Simulation summary

DFT-HSE06 gives HfO4Zr [Pmn21, No. 31] (remark: doubtful: it includes the strain energy of another functional's geometry) an energy of mixing ΔE_mix (reference states: HfO2 and ZrO2, both in space group Pnma) of 0.844 meV atom⁻¹.